First-principles data

[WC] Mg2CdP2 (P3m1, #156) (remark: doubtful: it includes the strain energy of another functional's geometry): ΔH_f = -0.5 eV atom⁻¹
[MACE-MPA-0 (machine-learned potential)] RbCuSeTe2 (C2/c, #15): ΔH_f = -0.4 eV atom⁻¹
[DFT-PBEsol] MgZnIn (F-43m): ΔH_f = -0.1 eV atom⁻¹
[DFT (LDA)] Ca2RhCuN (P4/mmm, #123): ΔH_f = -0.6 eV atom⁻¹
[PET-OMAD-S+D3(BJ) (machine-learned potential)] KLiTlTaSe4 (I222, #23): ΔH_f = -0.8 eV atom⁻¹
[DFT-PBEsol] ZnGaAlSe3Te (P1): ΔH_f = -0.6 eV atom⁻¹
[DFT-HSE06] Mn3Ga (Fm-3m, #225): ΔH_f = -0.1 eV atom⁻¹
[vdW-DF2] Li6PO5I (F-43m, #216): ΔH_f = -2.4 eV atom⁻¹
[DFT-PBEsol] YCu2Sn (Fm-3m, #225): ΔH_f = -0.4 eV atom⁻¹
[DFT-HSE06] HfS2 (Pca21, #29) (remark: doubtful: it includes the strain energy of another functional's geometry): ΔH_f = -1.6 eV atom⁻¹
[DFT-PBEsol] ZnNi2AuN (P4/mmm, #123): ΔH_f = 0.0 eV atom⁻¹
[LAK] Ag2In2TeSe3 (C2, #5) (remark: doubtful: it includes the strain energy of another functional's geometry): ΔH_f = -0.5 eV atom⁻¹
[DFT-r2SCAN] Y4CuAg3Sn2 (Cm, #8): ΔH_f = -0.5 eV atom⁻¹
[r2SCAN+rVV10] Rh4Pt (I4/m, #87): ΔH_f = 0.0 eV atom⁻¹
[DFT (LDA)] K2TlTaSe4 (I-42m, #121) (remark: doubtful: it includes the strain energy of another functional's geometry): ΔH_f = -0.9 eV atom⁻¹
[DFT-HSE06] LaYAg2 (Fm-3m, #225) (remark: doubtful: it includes the strain energy of another functional's geometry): ΔH_f = -0.3 eV atom⁻¹
[optB86b-vdW] AgCu5Sn2 (Amm2, #38) (remark: doubtful: it includes the strain energy of another functional's geometry): ΔH_f = 0.0 eV atom⁻¹
[DFT-r2SCAN] BeZn4S4Te (R3m, #160): ΔH_f = -0.9 eV atom⁻¹
[BLYP] Mo2CrMn3 (R-3m, #166): ΔH_f = 0.0 eV atom⁻¹
[DFT-PBEsol] ZrWSSe3 (P3m1, #156) (remark: doubtful: it includes the strain energy of another functional's geometry): ΔH_f = -0.9 eV atom⁻¹
[DFT-HSE06] SrTa2O6 (P4/mmm, #123): ΔH_f = -3.1 eV atom⁻¹
[OFR2] W3Mn (Fm-3m, #225): ΔH_f = 0.1 eV atom⁻¹
[WC] In4PBiSb2 (Amm2, #38) (remark: doubtful: it includes the strain energy of another functional's geometry): ΔH_f = 0.0 eV atom⁻¹
[DFT-PBEsol] ScAlO3 (Pm-3m, #221): ΔH_f = -2.9 eV atom⁻¹